Calculated properties

[MACE-MPA-0 (machine-learned potential)] monoclinic ZnLi2GeO4 (010) surface [C2/m, No. 12], 4.4 Å thick film: specific surface energy = 1.18 J m⁻²